DFT results

Compound; Space group; Case; Theory; Result
Sr₄Ta₂O₉; P6₃/m, #176; fixed Ca₄Ta₂O₉ cell; HSE; calculated smallest direct gap 6.274 eV
FrLaS2; P63/mmc; -; LAK; mean electron effective mass 0.58 electron masses